Calculations on intermetallic SrAg2AuGa4 (I4/mmm) (+2.4% uniaxial strain parallel to [001]) with r2SCAN yield a mean transverse strain of -1.046 %.
Calculations on the strontium tantalum hydride SrTaH7 (P21/m) with HSE06 yield a calculated smallest direct gap of 2.669 eV.
Calculations on C2H6Cl5SeTa (Cmc21) (at 1 GPa) with HSE06+D3 (remark: doubtful) yield an electron effective mass of 4.19 electron masses.
With N12-SX, we obtain for Ca2O8SeW (P2/c) (+2.25% uniaxial strain parallel to [100]) a calculated smallest direct gap of 5.947 eV.
With EV93, we obtain for As4Ga4SZn (R3m) an electron effective mass of 0.08 electron masses.
With PET-MAD-S 1.6+D3(BJ) (machine-learned potential), we obtain for In2S2Se (R-3m) an elastic constant C44 of 12.87 GPa and a Poisson's ratio (Hill average) of 0.279.
With r²SCAN+rVV10, we obtain for the platinum vanadium molybdenum selenide PtVMoSe6 (Cm) a density of states within about 0.2 eV of the Fermi level of 0.290 states/eV per atom.
With r2SCAN, we obtain for AsO6SbSr (P-31c) a median energy of the optical transitions of 10.65 eV and an energy relative to the P312 order of -1.385 meV/atom.
Calculations on Cl2GaI2Y (P-1) (+1% isotropic strain within the (001) plane) with vdW-DF (remark: doubtful) yield an electron effective mass of 1.34 electron masses.
Calculations on intermetallic Fe2Co5Zn (I4/mmm) with MACE-MPA-0 (machine-learned potential) yield a lowest optical phonon at the zone centre (negative if imaginary) of 115.6 cm⁻¹.
Calculations on Lu3AlTe6 (R-3) with HSEsol yield a calculated smallest direct gap of 1.679 eV.
Calculations on intermetallic Co7Ag (Fmm2) with PET-OMat-S (machine-learned potential) yield a volume of 11.7 Å³ per atom.